Task: estimate the PBE+D2 result for Si2GeC (space group P-4m2, No. 115) (remark: doubtful: the cell and its end members may not have kept one structure).
Answer: mixing energy relative to SiGe and SiC in the F-43m structure 408.8 meV atom⁻¹

Task: estimate the r²SCAN result for Si4GeC3 (space group P-43m, No. 215).
Answer: mixing energy relative to SiGe and SiC in the F-43m structure 427.7 meV atom⁻¹